Calculated properties

Compound & Symmetry & Case & Theory & Result \\
\hline
Li4SSe & R-3m & - & hybrid DFT (HSE06) & calculated bandgap energy 3.87 eV \\
MgY2Co2 & Immm & at 1.5 GPa & rMS-RPBEl & volume per atom 19.5 Å3/atom \\
InHI & Immm & - & DSH & calculated bandgap energy 2.18 eV \\
RuPd & P-3m1 & - & DFT-PBEsol & volume per atom 14.0 Å3/atom \\
CuIrSc$_2$ & Immm & - & DFT (r2SCAN) & calculated bandgap energy 0.00 eV \\
Ga4AlN5 & I-4 & - & DFT-PBEsol & E$_{form}$ -0.76 eV atom⁻¹ \\
CdBaOSe & P6$_3$mc & - & DFT (r2SCAN) & lowest optical phonon frequency at Γ (imaginary shown as negative) 41.92 cm^-1; direction-averaged optical dielectric constant 4.937; long-wavelength refractive index n$_∞$ averaged over polarisation directions 2.222; birefringence n$_∥$ − n$_⊥$ relative to the optic axis -0.218 \\
Ru$_2$HfSc$_2$ & P$\bar{3}$m1 & - & MACE-MPA-0 (machine-learned potential) & compression modulus 107 GPa \\